## Co(CO)(NO)(a) → Co(NO)(a) + CO(a) on the cobalt (0001) surface
optB88-vdW//rev-vdW-DF2 results
remark: this method puts whole depositions too far uphill; a ligand is bound by another atom than usual
surface reaction energy ΔE, each adsorbate in its own cell: 0.19 eV

## surface step AlH3(N(CH3)3)* → AlH2(N(CH3)3)* + H* on the Al-terminated RuAl(100) surface
optB88-vdW//rev-vdW-DF2 results
remark: this method puts whole depositions too far uphill
surface reaction energy ΔE, each adsorbate in its own cell: 0.63 eV

## the reaction CHNH2* → NH2* + CH* on Si-terminated tetragonal MoSi2(112)
rev-vdW-DF2 results
remark: not checked against measurements; the surface itself rearranges
surface reaction energy ΔE, each adsorbate in its own cell: -1.38 eV

## OC(O)C(O)O* → OC(O)CO* + O* on Cu(111)
RPBE//rev-vdW-DF2 results
remark: not checked against measurements
surface reaction energy ΔE, each adsorbate in its own cell: 0.97 eV

## Ti(CH3)_ads → Ti(CH2)_ads + H_ads on aluminum-terminated Al3Ti(110)
optB88-vdW//rev-vdW-DF2 results
remark: this method puts whole depositions too far uphill; the program warned about an electronic state
surface reaction energy ΔE, each adsorbate in its own cell: 0.16 eV

## reaction Ru(C2H5)Cp(CO)2* + O* → Ru(C2H5)(CO)2* + cyclo[CH(O)CHCHCHCH]* on Ru(10-15)
RPBE//rev-vdW-DF2 results
remark: this method puts whole depositions too far uphill
surface reaction energy ΔE, each adsorbate in its own cell: -0.56 eV

## the reaction HCO* → CO* + H* on Al/Co-terminated CoAl(110)
RPBE//rev-vdW-DF2 results
remark: not checked against measurements
surface reaction energy ΔE, each adsorbate in its own cell: -1.38 eV

## amidinate ligand loss from Al(N(CH3)2)2(Me-amd)* to give Al(N(CH3)2)2* and Me-amd* on Al/Sc-terminated Al3Sc(111), Me-amd: N,N'-dimethylacetamidinate
optB88-vdW//rev-vdW-DF2 results
remark: this method puts whole depositions too far uphill
surface reaction energy ΔE, each adsorbate in its own cell: -0.28 eV

## amorphous Si2N2O with 1.7 NH2, 3.4 OH and 3.4 NH per nm², etch step (*NH)2(*O)SiF + HF(g) → (*NH)2SiF2 + *OH (HF breaking the Si-O back bond), at the Si that starts bonded to F at 1.59, O at 1.64, N at 1.69 and N at 1.71 Å, whose 1.64 Å bond breaks, 1.18 nm² cell
HSE06-D3(BJ)//r2SCAN+rVV10 results
remark: not checked against measurements; its edge-sharing tetrahedra may be unusually reactive; one patch of a glass that a learned potential made; one site of one small amorphous model; the surface is metastable, as it has a lower form
ΔE_rxn from isolated reactants to product: -0.61 eV

## H2O_ads → OH_ads + H_ads on silicon-terminated CoSi2(111)
rev-vdW-DF2 results
remark: not checked against measurements
surface reaction energy ΔE, each adsorbate in its own cell: -0.71 eV

## bare Mo(110), reaction Hf(NMe2)4 → C8H23HfN4* + H* (by C-H scission; Hf(NMe2)4 = tetrakis(dimethylamido)hafnium) at a full inhibitor layer of bis(dimethylamino)dimethylsilane (bound by SiMe2(NMe2)2 → SiC6H17N2* + ½ H2; 2.0 per nm²), 1.54 nm² cell
r2SCAN+rVV10 results
remark: not checked against measurements; a product has no bond to the surface, and might desorb; the inhibitors move aside, over an unknown barrier
reaction energy from the separated reactants to the adsorbed products: 0.18 eV

## a-SiO2 with a surface OH coverage of 4.1 per nm², reaction O-[C8H11O2Si]* + Ru(EtCp)2 → O-Ru(EtCp)* + [C8H11O2Si]EtCp (Ru(EtCp)2 = bis(ethylcyclopentadienyl)ruthenium) at a full inhibitor layer of trimethoxy(phenyl)silane (bound by SiPh(OMe)3 + H* → SiC8H11O2* + CH4O; 2.1 per nm²), 1.45 nm² periodic slab model
rev-vdW-DF2//r2SCAN+rVV10 results
remark: not checked against measurements; one patch of a glass that a learned potential made; the separated products may be too high; the slab has a lower form
energy of the separated products relative to the separated reactants: 3.44 eV

## surface reaction H2O_ads + I_ads → HI_ads + OH_ads on Al-terminated θ-CuAl2(001)
optB88-vdW//rev-vdW-DF2 results
remark: not checked against measurements
surface reaction energy ΔE, each adsorbate in its own cell: 0.42 eV

## the reaction chain-C6* → 2 CCC* on Ni/Si-terminated NiSi(111), chain-C6: a chain of bare carbon atoms
rev-vdW-DF2 results
remark: not checked against measurements; the surface itself rearranges
surface reaction energy ΔE, each adsorbate in its own cell: -0.68 eV

## CH3NH(a) → CH3(a) + NH(a) on the iridium (111) surface
r2SCAN+rVV10//rev-vdW-DF2 results
remark: not checked against measurements
surface reaction energy ΔE, each adsorbate in its own cell: -0.34 eV

## dissociation step *CNH → *NH + *C on the Si-terminated (10-12) facet of NbSi2
optB88-vdW//rev-vdW-DF2 results
remark: not checked against measurements; the surface itself rearranges
surface reaction energy ΔE, each adsorbate in its own cell: -0.53 eV